formula & space group & case & method & result \\
\hline
Cs$_{2}$GeTe$_{3}$O$_{12}$ & R-3m & - & hybrid DFT (HSE06) & calculated energy band gap 2.36 eV \\
ZnMg$_{3}$O$_{4}$ & Pm-3m & temperature: 300, grain: 20, mass of: Zn, mass: 24.3 & Boltzmann equation in the hybrid HSE06, with Zn's mass set to 24.3 & average lattice thermal conductivity at 300 K from the Boltzmann transport equation (HSE06, mass of one element changed) 38.64 W m⁻¹ K⁻¹; lattice thermal conductivity along the most conductive direction at 300 K from the Boltzmann transport equation (HSE06, atomic mass of one element changed) 38.64 W m⁻¹ K⁻¹; phonon thermal conductivity κ$_{ph}$ in the lowest-κ direction at 300 K, from the Boltzmann equation with the HSE06 hybrid functional and a modified mass for one element 38.64 W m⁻¹ K⁻¹; κ$_{L}$,max/κ$_{L}$,min at 300 K (HSE06 phonon BTE, mass of one element altered) 1.00; mean lattice thermal conductivity κ$_{l}$ at 300 K from HSE06 Boltzmann transport, with all elements monoisotopic and one assigned a different mass 40.60 W m⁻¹ K⁻¹; phonon ⟨Γ/ω⟩ at 300 K (HSE06, BTE, modified mass for one element) 1.13 % \\
ilmenite-type zinc metastannate & - & - & DFT (r2SCAN) & electron density-of-states effective mass 0.23 m0; density of states effective mass of holes m$_{dh}$ 12.23 m0; minimum energy separation to the next conduction band for states near the CBM 3.98 eV; smallest principal value of the conduction-band effective mass tensor 0.23 m0; m*$_{e}$ along the heaviest axis 0.24 m0; abs(E$_{c}$↑ − E$_{c}$↓) 0.00 eV \\
Sn$_{2}$FeLa$_{6}$ & Fm-3m & - & DFT (r2SCAN) & ratio of the second-largest to the largest principal plasma energy 1; solar absorptance of a flat surface 45 %; luminous transmittance in daylight (10 nm film) 22 %; Q$_{LSP}$ (−ε′/ε″) at 633 nm 0.00; R at 633 nm 48 %; difference in reflectivity between polarization directions at a wavelength of 633 nm 0 points \\
ZnAu$_{2}$Li$_{6}$ & P-3m1 & - & DFT (r2SCAN) & ΔH$_{f}$ -0.34 eV per atom \\
Mg$_{2}$TeSe & P-4m2 & - & hybrid DFT (HSE06) & calculated minimum direct energy gap 2.84 eV; calculated energy gap including spin-orbit interaction 2.58 eV \\
Pb$_{3}$GeO$_{5}$ & P2$_{1}$ & - & hybrid DFT (HSE06) & calculated minimum direct energy gap 3.41 eV; calculated energy gap including spin-orbit interaction 3.14 eV \\
PbSnO3 & R-3 & - & r2SCAN+rVV10 & highest principal lattice thermal conductivity (LTC) at 300 K from an r2SCAN phonon BTE calculation 11.84 W m⁻¹ K⁻¹ \\